Relaxed structures from a DFT study of randomly placed Ni vacancies in Ni3Al (Pm-3m); 12.0 per 100 lattice sites, or 16% of the Ni sites, begun with parallel moments

They can include metastable forms, forms that only their symmetry keeps from distorting, and reference structures, such as a clean host or a free molecule. Many lattices were held, and may come from another functional. Learned potentials proposed many of the starting structures, and made any amorphous part.

A periodic cell (52 Al and 131 Ni atoms, net moment 9.4 μB), relaxed in PBEsol with the lattice free:
183
Lattice="0.0012 -10.1235 -7.0986 0.0067 -6.7575 10.6601 -13.9158 0.0053 -0.0055" pbc="T T T"
Al -7.051 -10.136 -7.021
Ni -12.139 -10.311 -5.319
Ni -5.266 -10.176 -5.298
Ni -1.716 -10.207 -5.31
Ni -13.906 -8.515 -5.31
Ni -10.354 -8.491 -5.307
Ni -3.453 -8.484 -5.29
Ni -7.048 -8.398 -5.337
Al -13.857 -10.324 -3.586
Al -7.06 -10.072 -3.581
Ni -12.173 -8.47 -3.604
Ni -5.252 -8.432 -3.56
Al -10.454 -6.689 -3.624
Al -7.028 -6.718 -3.602
Ni -1.745 -11.998 -3.529
Ni -5.271 -11.856 -3.526
Ni -8.669 -11.848 -3.478
Al -10.434 -10.184 -3.548
Al -3.463 -10.173 -3.521
Ni -1.67 -8.473 -3.525
Al -13.894 -6.658 -3.508
Al -3.406 -6.747 -3.52
Ni -1.697 -4.99 -3.501
Ni -10.528 -8.448 -1.855
Ni -8.782 -6.77 -1.895
Ni -12.123 -6.591 -1.901
Ni -7.061 -5.043 -1.851
Ni -3.457 -11.873 -1.754
Ni -12.223 -10.215 -1.818
Ni -1.672 -10.164 -1.767
Ni -8.742 -10.074 -1.783
Ni -13.835 -8.419 -1.836
Ni -6.974 -8.415 -1.767
Ni -3.425 -8.406 -1.784
Ni -5.213 -6.725 -1.807
Ni -3.443 -5 -1.803
Ni -10.359 -4.872 -1.823
Ni -5.259 -3.392 -1.789
Ni -1.702 -3.223 -1.843
Ni -5.281 -13.496 -1.683
Ni -0.007 -11.973 -1.742
Ni -10.455 -11.856 -1.735
Ni -6.968 -11.743 -1.721
Ni -5.196 -10.105 -1.745
Ni -1.545 -5.047 -0.263
Al -13.894 -3.267 -0.263
Ni -8.814 -8.403 -0.064
Ni -1.675 -8.261 -0.117
Al -10.568 -6.786 -0.054
Al -13.73 -6.73 -0.129
Ni -5.303 -5.052 -0.073
Ni -12.093 -4.929 -0.074
Ni -8.681 -1.713 -0.061
Al -0.008 -13.69 -0.029
Al -3.518 -13.552 0.04
Al -10.4 -13.5 0.032
Ni -12.23 -11.856 0.013
Ni -1.716 -11.933 -0.025
Ni -8.693 -11.709 0.049
Al -10.575 -10.062 -0.005
Al -0.034 -10.077 0.038
Ni -5.102 -8.369 0.018
Al -3.427 -6.574 -0.011
Ni -8.719 -5.204 -0.034
Al -7.075 -3.439 0.012
Al -3.397 -3.438 0.048
Ni -12.097 -1.772 -0.042
Al -0.035 -0.139 0.013
Al -6.971 -13.471 0.068
Ni -5.199 -11.741 0.063
Al -3.324 -10.102 0.055
Al -6.945 -9.972 0.108
Al -6.965 -6.848 0.054
Al -10.268 -3.409 0.085
Ni -5.238 -1.794 0.083
Al -3.415 -0.092 0.077
Ni -13.793 -4.894 1.629
Ni -3.364 -8.282 1.737
Ni -0.083 -8.321 1.747
Ni -12.198 -6.694 1.745
Ni -1.662 -6.502 1.678
Ni -0.121 -1.917 1.707
Ni -13.908 -15.274 1.841
Ni -10.386 -15.222 1.803
Ni -1.743 -13.578 1.83
Ni -12.169 -13.516 1.814
Ni -8.703 -13.473 1.805
Ni -0.064 -11.857 1.762
Ni -3.407 -11.818 1.791
Ni -10.454 -11.729 1.802
Ni -6.951 -11.718 1.837
Ni -12.284 -10.072 1.777
Ni -5.129 -10.025 1.802
Ni -8.71 -9.929 1.841
Ni -10.555 -8.404 1.761
Ni -8.716 -6.923 1.839
Ni -5.173 -6.56 1.776
Ni -10.311 -5.107 1.82
Ni -7.111 -5.082 1.762
Ni -5.211 -3.566 1.809
Ni -12.029 -3.269 1.803
Ni -7.078 -1.782 1.812
Ni -3.463 -1.815 1.84
Ni -10.161 -1.653 1.77
Ni -3.489 -15.267 1.896
Ni -7.035 -15.195 1.903
Ni -5.227 -13.497 1.86
Ni -1.9 -3.759 1.91
Al -3.383 -6.434 3.397
Ni -12.23 -11.783 3.543
Al -3.329 -10.053 3.486
Al -0.123 -10.07 3.467
Al -6.931 -9.986 3.536
Ni -12.297 -8.309 3.527
Ni -5.102 -8.307 3.5
Ni -1.729 -8.221 3.536
Al -6.917 -6.798 3.465
Ni -12.078 -5.058 3.503
Al -10.332 -16.866 3.561
Ni -12.152 -15.27 3.604
Ni -5.239 -15.22 3.62
Al -3.413 -13.58 3.61
Al -0.028 -13.597 3.59
Al -10.406 -13.534 3.556
Al -6.994 -13.425 3.617
Ni -1.714 -11.862 3.574
Ni -5.161 -11.766 3.565
Ni -8.717 -11.706 3.554
Al -10.496 -9.96 3.583
Al -0.09 -6.457 3.583
Ni -8.689 -5.158 3.643
Al -3.606 -3.552 3.623
Al -13.867 -3.475 3.592
Al -6.908 -3.504 3.591
Al -10.385 -3.38 3.578
Al -10.39 -6.874 3.669
Ni -5.136 -10.081 5.249
Ni -8.714 -9.931 5.22
Ni -12.176 -13.487 5.332
Ni -5.222 -13.471 5.335
Ni -8.715 -13.426 5.322
Ni -3.433 -11.816 5.324
Ni -10.48 -11.727 5.266
Ni -12.263 -10.027 5.285
Ni -1.72 -10.045 5.3
Ni -6.821 -8.338 5.293
Ni -0.019 -8.308 5.32
Ni -3.501 -8.211 5.263
Ni -8.676 -6.886 5.34
Ni -12.163 -6.605 5.319
Ni -1.747 -6.518 5.319
Ni -1.78 -3.707 5.272
Ni -1.683 -13.538 5.4
Ni -13.894 -11.774 5.357
Ni -6.879 -5.209 5.359
Ni -3.753 -5.22 5.376
Ni -12.13 -3.548 5.352
Ni -8.661 -3.429 5.367
Al -6.907 -10.208 6.939
Ni -8.761 -11.678 7.024
Al -10.568 -10.072 6.963
Al -3.475 -10.06 7.035
Al -10.395 -6.857 7.016
Ni -5.185 -11.816 7.071
Ni -12.238 -8.392 7.113
Ni -5.237 -8.446 7.1
Ni -1.733 -8.357 7.056
Al -0.007 -6.678 7.098
Ni -8.697 -5.112 7.104
Al -13.843 -10.122 7.187
Ni -8.644 -8.567 7.151
Al -6.955 -6.787 7.183
Al -3.552 -6.786 7.196
Ni -12.086 -5.12 7.177
Ni -5.288 -5.091 7.233
Ni -1.823 -5.138 7.234
Ni -10.433 -8.63 8.842
Ni -6.985 -8.544 8.899
Ni -3.512 -8.485 8.928
Ni -12.14 -6.833 8.91
Ni -8.716 -6.812 8.869
Ni -1.716 -6.883 8.975
Ni -5.272 -6.818 8.988

A periodic cell (52 Al and 131 Ni atoms, net moment 4.9 μB), relaxed in PBEsol with the lattice free:
183
Lattice="0.0076 -9.9694 -7.1774 0.0133 -6.6452 10.7653 -13.932 0.0155 -0.0076" pbc="T T T"
Al -7.032 -9.977 -7.094
Ni -12.166 -10.221 -5.367
Ni -13.905 -8.399 -5.357
Ni -7.038 -8.265 -5.395
Ni -1.701 -10.076 -5.339
Ni -5.256 -10.028 -5.347
Ni -10.396 -8.406 -5.346
Ni -3.448 -8.367 -5.331
Al -13.872 -10.239 -3.65
Al -7.043 -6.59 -3.658
Al -10.499 -6.541 -3.685
Ni -1.774 -11.869 -3.555
Al -7.061 -9.877 -3.609
Ni -12.208 -8.338 -3.648
Ni -5.25 -8.283 -3.591
Al -3.393 -6.647 -3.563
Al -13.89 -6.522 -3.558
Ni -8.634 -11.639 -3.476
Ni -5.299 -11.645 -3.542
Al -10.482 -10.032 -3.538
Al -3.449 -10.01 -3.537
Ni -1.63 -8.342 -3.543
Ni -8.838 -6.672 -1.981
Ni -13.804 -8.252 -1.852
Ni -10.629 -8.293 -1.857
Ni -12.124 -6.342 -1.947
Ni -7.105 -4.948 -1.895
Ni -1.696 -3.132 -1.915
Ni -0.033 -11.839 -1.752
Ni -3.459 -11.686 -1.751
Ni -12.276 -10.101 -1.85
Ni -1.644 -10.012 -1.788
Ni -8.762 -9.851 -1.805
Ni -6.97 -8.244 -1.775
Ni -3.402 -8.248 -1.801
Ni -5.205 -6.592 -1.826
Ni -3.421 -4.897 -1.832
Ni -10.312 -4.654 -1.821
Ni -5.267 -3.339 -1.833
Ni -5.326 -13.28 -1.651
Ni -10.432 -11.658 -1.732
Ni -6.97 -11.507 -1.704
Ni -5.181 -9.918 -1.748
Al -13.826 -3.187 -0.492
Ni -1.519 -4.933 -0.3
Ni -1.645 -8.075 -0.166
Al 0.006 -13.532 -0.058
Ni -1.718 -11.808 -0.05
Ni -8.845 -8.213 -0.083
Al -10.649 -6.664 -0.072
Al -13.689 -6.56 -0.15
Ni -5.306 -4.929 -0.108
Ni -8.668 -1.646 -0.073
Al -3.539 -13.391 0.011
Al -10.385 -13.257 0.04
Ni -12.255 -11.68 0.008
Al -10.614 -9.879 -0.009
Al -0.05 -9.923 0.036
Ni -5.052 -8.216 0.018
Al -3.414 -6.411 0.001
Ni -8.729 -5.244 -0.04
Ni -12.039 -4.73 -0.039
Al -7.122 -3.4 0.009
Ni -12.052 -1.786 -0.025
Al -0.036 -0.185 0.044
Al -6.986 -13.246 0.091
Ni -8.689 -11.458 0.069
Ni -5.188 -11.529 0.077
Al -3.271 -9.933 0.056
Al -6.939 -9.754 0.135
Al -6.92 -6.747 0.089
Al -3.332 -3.349 0.053
Ni -5.242 -1.802 0.102
Al -3.386 -0.118 0.093
Al -10.136 -3.363 0.254
Ni -1.592 -6.356 1.643
Ni -13.812 -4.636 1.591
Ni -0.111 -8.184 1.739
Ni -3.311 -8.114 1.735
Ni -12.27 -6.525 1.749
Ni -0.242 -2.064 1.662
Ni -13.893 -15.058 1.844
Ni -10.395 -14.983 1.803
Ni -1.743 -13.401 1.841
Ni -12.178 -13.301 1.827
Ni -8.709 -13.243 1.813
Ni -0.084 -11.692 1.759
Ni -3.386 -11.639 1.788
Ni -10.461 -11.514 1.818
Ni -12.322 -9.905 1.779
Ni -5.099 -9.832 1.818
Ni -10.614 -8.231 1.758
Ni -5.149 -6.373 1.783
Ni -7.176 -4.973 1.781
Ni -5.182 -3.567 1.842
Ni -7.097 -1.771 1.844
Ni -10.049 -1.507 1.812
Ni -3.491 -15.064 1.916
Ni -7.058 -14.961 1.926
Ni -5.221 -13.292 1.871
Ni -6.943 -11.501 1.859
Ni -8.706 -9.687 1.888
Ni -8.677 -6.896 1.91
Ni -10.275 -5.095 1.88
Ni -11.962 -3.122 1.898
Ni -3.471 -1.81 1.898
Ni -2.099 -3.939 2.08
Al -3.286 -6.199 3.323
Al -3.307 -9.876 3.5
Al -0.145 -9.905 3.47
Ni -12.353 -8.128 3.525
Ni -5.037 -8.11 3.504
Al -6.868 -6.652 3.482
Ni -12.063 -4.953 3.524
Al -10.334 -16.585 3.561
Ni -12.169 -15.053 3.634
Al -3.391 -13.394 3.639
Al -0.038 -13.422 3.612
Al -10.4 -13.345 3.581
Ni -1.714 -11.69 3.597
Ni -12.257 -11.599 3.553
Ni -5.133 -11.579 3.578
Ni -8.72 -11.5 3.567
Al -10.533 -9.772 3.591
Al -6.894 -9.795 3.566
Ni -1.725 -8.041 3.562
Al -0.104 -6.272 3.596
Al -10.33 -3.313 3.619
Ni -5.224 -14.984 3.655
Al -6.999 -13.2 3.652
Al -10.389 -6.79 3.718
Ni -8.679 -5.105 3.726
Al -6.883 -3.474 3.654
Al -13.873 -3.412 3.657
Al -3.723 -3.479 3.757
Ni -8.721 -9.686 5.192
Ni -10.482 -11.522 5.254
Ni -5.089 -9.895 5.269
Ni -1.729 -9.861 5.321
Ni -12.304 -9.837 5.28
Ni -6.749 -8.143 5.324
Ni -0.025 -8.133 5.337
Ni -3.504 -7.982 5.293
Ni -1.748 -6.335 5.345
Ni -1.836 -3.768 5.286
Ni -12.181 -13.269 5.357
Ni -5.215 -13.251 5.373
Ni -1.667 -13.345 5.448
Ni -8.733 -13.216 5.376
Ni -3.419 -11.637 5.359
Ni 0.012 -11.599 5.376
Ni -8.704 -6.856 5.403
Ni -12.146 -6.474 5.357
Ni -3.922 -5.276 5.398
Ni -6.874 -5.188 5.439
Ni -12.103 -3.493 5.402
Ni -8.632 -3.361 5.445
Al -6.873 -10.07 6.916
Al -10.631 -9.906 6.953
Ni -5.153 -11.629 7.131
Ni -8.789 -11.425 7.051
Al -3.468 -9.867 7.071
Ni -1.718 -8.183 7.073
Al -10.397 -6.813 7.099
Al -13.918 -6.514 7.108
Ni -1.696 -11.553 7.198
Al -13.866 -9.965 7.193
Ni -8.651 -8.529 7.244
Ni -12.285 -8.251 7.169
Ni -5.245 -8.29 7.165
Ni -8.726 -5.037 7.165
Al -7.009 -6.707 7.286
Al -3.55 -6.681 7.301
Ni -1.825 -5.081 7.337
Ni -12.056 -5.042 7.253
Ni -5.325 -5.042 7.337
Ni -10.441 -8.617 8.946
Ni -8.754 -6.73 8.933
Ni -6.998 -8.443 8.983
Ni -3.527 -8.352 9.013
Ni -12.146 -6.769 9
Ni -1.67 -6.833 9.069
Ni -5.294 -6.73 9.099

A periodic cell (52 Al and 131 Ni atoms), relaxed in PBEsol with the lattice free:
183
Lattice="0.0103 -9.9947 -7.1596 0.0153 -6.6617 10.738 -13.9633 0.0195 -0.0078" pbc="T T T"
Al -7.049 -10.023 -7.073
Ni -13.931 -8.424 -5.353
Ni -7.056 -8.284 -5.386
Ni -12.182 -10.243 -5.344
Ni -5.283 -10.065 -5.333
Ni -1.706 -10.107 -5.342
Ni -10.407 -8.423 -5.339
Ni -3.46 -8.397 -5.33
Al -10.512 -6.553 -3.681
Al -7.049 -6.6 -3.654
Al -13.901 -10.252 -3.639
Al -7.078 -9.9 -3.595
Ni -12.224 -8.356 -3.644
Ni -1.641 -8.375 -3.554
Ni -5.263 -8.306 -3.586
Al -3.404 -6.666 -3.567
Al -13.924 -6.546 -3.57
Ni -1.772 -11.886 -3.544
Ni -8.653 -11.661 -3.456
Ni -5.316 -11.675 -3.523
Al -10.494 -10.052 -3.527
Al -3.464 -10.037 -3.533
Ni -8.841 -6.685 -1.974
Ni -12.157 -6.352 -1.958
Ni -13.835 -8.268 -1.86
Ni -10.647 -8.296 -1.855
Ni -7.114 -4.952 -1.894
Ni -1.7 -3.142 -1.912
Ni -12.292 -10.116 -1.847
Ni -1.652 -10.036 -1.787
Ni -8.782 -9.868 -1.79
Ni -6.979 -8.258 -1.767
Ni -3.408 -8.266 -1.801
Ni -5.211 -6.597 -1.826
Ni -3.424 -4.904 -1.831
Ni -10.324 -4.689 -1.811
Ni -5.27 -3.356 -1.838
Ni -0.026 -11.865 -1.747
Ni -10.455 -11.691 -1.727
Ni -3.474 -11.706 -1.741
Ni -6.984 -11.532 -1.689
Ni -5.193 -9.937 -1.741
Ni -5.334 -13.314 -1.64
Al -13.841 -3.184 -0.513
Ni -1.529 -4.912 -0.272
Ni -1.64 -8.11 -0.173
Al -13.73 -6.557 -0.17
Ni -8.865 -8.217 -0.077
Al -10.675 -6.665 -0.079
Ni -5.31 -4.936 -0.095
Ni -8.692 -1.67 -0.082
Al 0.017 -13.557 -0.047
Al -3.544 -13.432 0.013
Al -10.407 -13.299 0.04
Ni -1.726 -11.836 -0.041
Ni -12.265 -11.705 0.005
Al -0.041 -9.963 0.019
Al -10.625 -9.897 -0.012
Ni -5.067 -8.228 0.014
Al -3.412 -6.428 -0.006
Ni -8.747 -5.245 -0.031
Ni -12.071 -4.734 -0.045
Al -7.131 -3.412 0.007
Ni -12.075 -1.79 -0.011
Al -0.019 -0.191 0.039
Al -7.002 -13.277 0.095
Ni -5.201 -11.559 0.08
Ni -8.71 -11.494 0.07
Al -3.282 -9.954 0.062
Al -6.956 -9.772 0.138
Al -6.934 -6.751 0.089
Al -3.346 -3.361 0.064
Ni -5.251 -1.818 0.097
Al -3.416 -0.13 0.093
Al -10.175 -3.372 0.25
Ni -1.583 -6.392 1.625
Ni -13.844 -4.658 1.58
Ni -0.234 -2.057 1.648
Ni -10.633 -8.236 1.746
Ni -0.085 -8.216 1.714
Ni -3.328 -8.126 1.728
Ni -12.295 -6.533 1.733
Ni -13.921 -15.096 1.849
Ni -10.41 -15.025 1.804
Ni -1.738 -13.432 1.844
Ni -12.199 -13.337 1.826
Ni -8.724 -13.276 1.818
Ni -3.398 -11.677 1.785
Ni -0.068 -11.721 1.756
Ni -10.481 -11.549 1.815
Ni -12.336 -9.932 1.767
Ni -5.103 -9.853 1.814
Ni -5.157 -6.39 1.787
Ni -7.184 -4.976 1.784
Ni -7.124 -1.791 1.842
Ni -10.071 -1.523 1.812
Ni -3.496 -15.099 1.913
Ni -7.071 -15.006 1.923
Ni -5.238 -13.325 1.865
Ni -6.956 -11.521 1.855
Ni -8.732 -9.714 1.875
Ni -8.7 -6.884 1.905
Ni -10.309 -5.096 1.883
Ni -5.21 -3.561 1.853
Ni -12.007 -3.13 1.904
Ni -3.487 -1.818 1.903
Ni -2.071 -3.92 2.086
Al -3.266 -6.205 3.306
Ni -12.275 -11.62 3.545
Al -3.306 -9.905 3.476
Al -0.133 -9.93 3.461
Al -6.907 -9.802 3.547
Ni -12.374 -8.144 3.506
Ni -5.041 -8.12 3.5
Ni -1.719 -8.068 3.543
Al -6.876 -6.654 3.485
Ni -12.1 -4.967 3.518
Ni -12.184 -15.087 3.628
Ni -5.242 -15.03 3.642
Al -0.025 -13.45 3.604
Al -10.42 -13.368 3.573
Al -3.41 -13.421 3.628
Al -7.01 -13.23 3.639
Ni -1.712 -11.719 3.585
Ni -5.146 -11.603 3.568
Ni -8.729 -11.516 3.565
Al -10.555 -9.79 3.565
Al -0.102 -6.3 3.586
Al -13.908 -3.412 3.637
Al -10.356 -3.321 3.61
Al -10.41 -6.81 3.72
Ni -8.7 -5.121 3.727
Al -6.91 -3.476 3.664
Al -3.724 -3.482 3.753
Ni -10.497 -11.536 5.237
Ni -5.095 -9.914 5.247
Ni -8.753 -9.676 5.172
Ni -12.196 -13.296 5.341
Ni -3.427 -11.661 5.34
Ni -13.942 -11.607 5.348
Ni -12.317 -9.854 5.265
Ni -1.728 -9.885 5.299
Ni -6.755 -8.164 5.313
Ni -0.016 -8.152 5.325
Ni -3.507 -8.02 5.279
Ni -12.175 -6.487 5.348
Ni -1.761 -6.363 5.338
Ni -1.838 -3.752 5.292
Ni -1.672 -13.379 5.423
Ni -5.223 -13.289 5.355
Ni -8.748 -13.247 5.355
Ni -8.714 -6.881 5.398
Ni -3.946 -5.291 5.371
Ni -6.897 -5.19 5.444
Ni -12.138 -3.501 5.39
Ni -8.661 -3.37 5.434
Al -6.885 -10.092 6.887
Ni -8.801 -11.451 7.025
Al -10.66 -9.943 6.958
Al -3.467 -9.893 7.047
Ni -5.159 -11.653 7.101
Ni -5.248 -8.309 7.148
Ni -1.724 -8.201 7.059
Al -10.416 -6.824 7.082
Al -13.946 -6.539 7.105
Ni -1.696 -11.585 7.173
Al -13.907 -9.97 7.155
Ni -8.675 -8.56 7.243
Ni -12.302 -8.271 7.155
Ni -12.085 -5.057 7.243
Ni -8.742 -5.049 7.157
Al -7.027 -6.732 7.272
Al -3.555 -6.69 7.277
Ni -5.339 -5.058 7.322
Ni -1.818 -5.095 7.325
Ni -10.475 -8.619 8.927
Ni -8.767 -6.752 8.92
Ni -7.004 -8.479 8.955
Ni -3.532 -8.379 8.987
Ni -12.171 -6.783 8.984
Ni -1.678 -6.853 9.06
Ni -5.304 -6.751 9.074
Al -10.364 -6.642 10.718

A periodic cell (52 Al and 131 Ni atoms), relaxed in PBEsol with the lattice free:
183
Lattice="-10.6547 -7.0143 -3.3652 -7.0917 3.5097 10.0552 -3.5637 10.5327 -6.7166" pbc="T T T"
Al -14.194 3.575 -9.924
Ni -10.518 5.346 -8.443
Al -14.047 3.679 -6.918
Ni -12.339 5.378 -6.901
Al -10.741 3.555 -6.766
Ni -8.89 5.284 -6.683
Al -7.111 7.004 -6.689
Ni -5.292 8.781 -6.665
Al -10.606 7.138 -6.634
Ni -14.064 1.893 -5.198
Ni -15.921 3.577 -5.153
Ni -12.499 0.013 -5.055
Ni -8.846 -0.015 -5.064
Ni -10.759 1.771 -5.115
Ni -12.394 3.621 -5.051
Ni -14.153 5.307 -5.1
Ni -8.94 3.531 -5.005
Ni -10.644 5.337 -4.963
Ni -5.338 6.947 -4.986
Ni -12.415 7.019 -5.033
Ni -7.144 5.225 -4.935
Ni -8.851 7.028 -4.898
Ni -7.096 8.681 -4.939
Ni -3.535 8.732 -4.922
Ni -5.356 10.489 -4.923
Al -10.671 -0.054 -3.463
Al -14.268 0.027 -3.481
Ni -15.951 1.764 -3.536
Ni -12.399 -1.823 -3.356
Ni -8.952 1.726 -3.415
Ni -5.27 1.717 -3.405
Ni -12.456 1.82 -3.353
Al -3.537 3.395 -3.436
Ni -15.998 5.338 -3.391
Al -14.241 7.063 -3.374
Al -7.253 10.475 -3.4
Al -10.687 -3.535 -3.258
Ni -8.865 -1.741 -3.312
Al -7.1 0.098 -3.291
Al -7.115 3.346 -3.296
Al -14.17 3.567 -3.337
Ni -5.318 5.171 -3.277
Ni -1.815 5.218 -3.298
Al -10.705 3.552 -3.244
Ni -12.393 5.307 -3.229
Al -3.661 6.948 -3.244
Al -7.08 6.959 -3.169
Al -10.579 7.135 -3.235
Ni -5.342 8.713 -3.24
Ni -8.955 5.264 -3.137
Ni -5.306 -3.443 -1.651
Ni -14.218 -1.743 -1.718
Ni -10.624 -1.727 -1.707
Ni -12.464 0.007 -1.745
Ni -10.675 1.707 -1.711
Ni -3.5 1.702 -1.654
Ni -14.242 1.752 -1.705
Ni -15.978 3.529 -1.707
Ni -7.079 5.089 -1.672
Ni -17.794 5.347 -1.724
Ni -14.273 5.34 -1.677
Ni -12.44 7.12 -1.703
Ni -14.246 8.781 -1.653
Ni -7.18 8.825 -1.693
Ni -8.911 10.525 -1.671
Ni -7.059 -1.66 -1.62
Ni -5.271 0.039 -1.644
Ni -8.854 0.086 -1.623
Ni -8.843 3.279 -1.594
Ni -5.282 3.38 -1.624
Ni -1.765 3.402 -1.617
Ni -3.527 5.136 -1.632
Ni -16.069 7.113 -1.611
Ni -8.988 5.287 -0.253
Al -10.582 -3.54 -0.172
Al -10.707 3.529 -0.154
Ni -12.355 5.276 -0.191
Al -7.085 6.928 -0.152
Ni -12.378 -5.187 -0.085
Ni -12.411 -1.8 -0.094
Ni -16.006 1.761 -0.055
Ni -12.445 1.801 -0.09
Al -17.811 3.506 -0.064
Al -10.641 7.093 -0.12
Ni -8.892 12.36 -0.096
Ni -8.837 -1.75 -0.003
Al -14.209 -0.063 0.017
Al -10.651 0.03 -0.012
Al -14.176 3.617 -0.009
Ni -19.601 5.234 0.006
Ni -5.317 5.224 -0.043
Ni -16.065 5.281 0.022
Ni -8.906 8.732 -0.028
Ni -12.44 8.769 0.012
Al -10.689 10.404 -0.001
Al -7.053 10.59 -0.047
Al -14.252 -3.397 0.072
Ni -5.277 -1.697 0.115
Al -3.491 0.01 0.113
Al -7.049 0.061 0.056
Ni -5.277 1.691 0.108
Al -3.432 3.408 0.107
Al -7.082 3.47 0.051
Al -14.249 6.95 0.052
Al -17.94 7.005 0.103
Ni -7.09 8.739 1.548
Ni -12.409 -3.481 1.6
Ni -10.647 -1.771 1.615
Ni -16.009 0.032 1.642
Ni -12.417 -0.005 1.617
Ni -8.847 0.053 1.636
Ni -14.206 1.782 1.607
Ni -10.617 1.809 1.622
Ni -12.377 3.554 1.62
Ni -8.895 3.559 1.589
Ni -10.643 5.281 1.595
Ni -8.852 6.93 1.559
Ni -16.057 7.025 1.642
Ni -12.419 6.968 1.607
Ni -5.343 7.002 1.583
Ni -14.263 8.757 1.62
Ni -8.867 10.549 1.571
Ni -10.661 12.289 1.627
Ni -17.789 1.758 1.654
Ni -7.124 1.784 1.725
Ni -19.586 3.479 1.714
Ni -16.026 3.504 1.653
Ni -5.308 3.523 1.714
Ni -17.859 5.198 1.742
Ni -12.474 10.558 1.651
Ni -3.543 1.746 1.791
Al -14.264 -3.419 3.217
Al -6.984 -0.164 3.249
Al -14.192 3.605 3.219
Al -7.113 6.995 3.234
Ni -8.884 8.754 3.241
Ni -12.469 -1.756 3.32
Ni -16.006 -1.731 3.304
Ni -8.799 -1.738 3.29
Al -14.21 -0.054 3.275
Al -10.662 -0.019 3.313
Ni -12.432 1.762 3.294
Ni -16.029 5.268 3.322
Ni -12.371 5.287 3.348
Ni -5.36 5.289 3.349
Al -14.246 6.967 3.273
Al -10.633 7.03 3.295
Ni -12.455 8.736 3.282
Al -10.666 10.452 3.27
Al -17.744 0.101 3.438
Ni -15.955 1.749 3.352
Ni -8.885 1.805 3.367
Ni -5.365 1.761 3.375
Al -17.781 3.393 3.429
Al -10.6 3.575 3.412
Al -7.126 3.568 3.428
Ni -8.887 5.259 3.378
Ni -3.527 1.776 4.95
Ni -16.032 -3.48 5.031
Ni -12.468 -0.03 5.036
Ni -8.869 -0.029 4.984
Ni -7.118 1.652 4.98
Ni -14.2 1.769 5.006
Ni -10.675 1.75 4.993
Ni -12.434 3.509 4.982
Ni -14.195 5.264 4.984
Ni -7.09 5.354 5.01
Ni -12.458 7.02 4.995
Ni -8.857 7.032 4.99
Ni -10.661 8.733 5.002
Ni -14.248 -1.756 5.093
Ni -17.742 -1.745 5.095
Ni -15.97 0.011 5.086
Al -7.097 3.512 6.548
Ni -8.866 1.78 6.634
Al -10.554 3.563 6.578
Ni -8.818 5.26 6.65
Al -10.685 0.012 6.697
Ni -12.41 1.802 6.702
Al -14.202 0.063 6.757
Ni -16.009 -1.687 6.925
Ni -10.613 1.827 8.39
Ni -8.806 3.535 8.401
